In$_3$ZnBa$_2$ (No. 8); r2SCAN meta-GGA (remark: metallic, and in good metals electrons carry most of the heat); electronic part of the thermal conductivity at 300 K derived from the electrical resistivity via the W–F law: 12 W/mK; Pugh's ratio B/G: 1.49; longitudinal sound velocity: 3.23 km s⁻¹; S-wave velocity V$_S$: 1.92 km s⁻¹; average sound speed v$_{avg}$: 2.13 km s⁻¹; θ$_{Debye}$: 202 K; minimum phonon thermal conductivity: 0.40 W/mK
VF$_3$ (No. 15); r2SCAN+U; average electron effective mass: 8.80 m0
Ca2Ru2C3 (P21/c); r2SCAN meta-GGA; intensity reflection coefficient at 450 nm: 44 %; intensity reflection coefficient at 550 nm: 44 %; intensity reflection coefficient at 633 nm: 48 %; intensity reflection coefficient at 650 nm: 48 %
ThCsBS$_4$ (No. 11); r2SCAN+rVV10; hole eff. mass (b direction): 0.42 m0; effective mass of holes in the a direction: 3.8 m0
La$_3$GeSe$_2$ (No. 71); r2SCAN+rVV10; plasma frequency ω$_p$: 3.38 eV; root-mean-square Fermi velocity: 6.18 ×10⁵ m/s; ρ·λ: 27.3 ×10⁻¹⁶ Ω m²; min. plasma freq.: 3.06 eV; largest principal value of ω$_p$: 3.61 eV; ρλ product along the best axis: 24.9 ×10⁻¹⁶ Ω m²
Cs8As2Se (Immm); r2SCAN+rVV10; hole eff. mass (b direction): 0.99 m0; effective mass of holes in the a direction: 1.4 m0; hole effective mass along [001]: 5.4 m0
TiBaGeO$_5$ (No. 15); r2SCAN meta-GGA; heat of formation: -2.80 eV atom⁻¹
GaMgON (No. 29); r2SCAN shifted to the HSE06 gap; refractive index extrapolated to infinite wavelength: 1.95; high-frequency relative permittivity: 3.81; n at 589 nm: 2.00; optical birefringence (λ → ∞): 0.050; refractive-index anisotropy at 589 nm: 0.061; Abbe value: 25
Au$_4$IrSc$_5$ (No. 123); r2SCAN meta-GGA; 11 component of the elastic stiffness tensor in Voigt notation: 151 GPa; 12 component of the elastic stiffness tensor in Voigt notation: 118 GPa; 13 component of the elastic stiffness tensor in Voigt notation: 108 GPa; 33 component of the elastic stiffness tensor in Voigt notation: 166 GPa; 44 component of the elastic stiffness tensor in Voigt notation: 58.1 GPa; 66 component of the elastic stiffness tensor in Voigt notation: 52.7 GPa
C$_{12}$H$_8$CdN$_4$O$_2$ (No. 14); r2SCAN+rVV10; electron mass parallel to the b-axis: 3.8 m0; conduction-band effective mass at 2° from the c axis: 4.3 m0
MgNa$_2$P$_2$O$_7$ (No. 155); r2SCAN meta-GGA; average electron effective mass: 0.58 m0
SmAuSb2 (P4/nmm); r2SCAN+rVV10; interband imaginary permittivity ε″ at 0.5 eV: 23; interband imaginary permittivity ε″ at 0.75 eV: 23; interband imaginary permittivity ε″ at 1 eV: 19; interband imaginary permittivity ε″ at 1.25 eV: 20; interband imaginary permittivity ε″ at 1.5 eV: 21; interband imaginary permittivity ε″ at 2 eV: 24
Zr6ZnC4 (Cmcm); r2SCAN meta-GGA; Zr 4d electron count per atom (filled states): 2.9; Zn 3d electron count per atom (filled states): 9.9; DOS-weighted average of E − E$_F$ over occupied Zn 3d states: -7.16 eV; C 2p electron count per atom (filled states): 3.3; DOS-weighted average of E − E$_F$ over occupied C 2p states: -2.78 eV
ZrHfCO (No. 160); r2SCAN meta-GGA; G-modulus: 123 GPa; elastic modulus (E): 309 GPa; Poisson's coefficient ν: 0.26; crystal density: 9.94 g/cm^3; K: 214 GPa; universal anisotropy index A^U: 0.14
Mn$_5$HgCl$_{12}$ (No. 12); r2SCAN+U+rVV10; mean atomic volume: 23.3 Å^3/atom
C24H35I2NO5 (P1); r2SCAN+rVV10; N 2p electron count per atom (filled states): 2.9; occupied N 2p band center relative to the valence band maximum: -7.12 eV; I 5p electron count per atom (filled states): 5.3; occupied I 5p band center relative to the valence band maximum: -0.62 eV